rev-vdW-DF2 predicts that the band of the C-C stretch of CH2 bonded to C and Ru (mixed with the C-C stretch of CH3 bonded to C; the lower in wavenumber of 2 such; one mode per cell) at the reacting site after the step Ru(dmbd)(CO)3 → Ru(dmbd)(CO)2* + CO (dmbd = 2,3-dimethylbutadiene) on hydroxylated α-Al2O3(0001), with 15.3 bridging OH per nm² (1.4 nm² cell) (remark: not checked against measurements; the product may have lower forms) has an out-of-plane IR intensity per cell of 3.7 km/mol.